First-principles data

At the r2SCAN ΔSCF on r2SCAN+rVV10 geometries level, a surface Ru atom (bonded to 6 Al and 4 Ru, and to O and N of the adsorbate; 0.1 Å above the adsorbate-free surface's top heavy atom) beside intact adsorbed Co(CO)3(NO) on clean RuAl(110) slab (surface coverage 1.00 nm⁻²) (remark: its lab check passed, but had no case like this; at best metastable, as a reacted form is lower) shows a Ru 3d5/2 relative binding energy (substrate line set to zero) of 0.46 eV, an initial-state Ru 3d5/2 chemical shift referenced to the substrate signal of 0.57 eV and a relaxation contribution to the Ru 3d5/2 chemical shift with respect to the substrate peak of -0.11 eV.